At the r2SCAN+rVV10+SOC level, V2Pd (P4/nmm) (P = 2 GPa) shows a density of states within about 0.2 eV of the Fermi level of 0.853 states/eV per atom.
According to optPBE-vdW, NbSnS4 (P2/m) has a calculated band gap of 0.00 eV.
At the r2SCAN level, Cs2Rb2OI2 (I4/mmm) shows a static permittivity of 6.7.
According to HSE06, MgHg2ZnTe3S (Cm) has a volume of 30.5 Å³ per atom.
According to PBEsol, YZrSnC (P6_3mc) has a bulk modulus of 110 GPa.
According to r2SCAN, KBiTi2O6 (P4mm) has a calculated band gap of 2.78 eV. In experiments on K0.5Bi0.5TiO3 (alloy, P4mm), the optical gap is 3.01 eV (ceramic, direct-gap Tauc plot, UV-visible Tauc plot).
At the PET-OMAD-S (machine-learned potential) level, Al8P7As (R3m) (remark: without LO-TO splitting) shows a top optical phonon of 464 cm⁻¹.
At the PBEsol level, MnIr2 (Cmmm) shows a density of states within about 0.2 eV of the Fermi level of 1.013 states/eV per atom, a spin polarisation near the Fermi level of 8.67 % and a largest spin moment on one atom of 2.120 μB.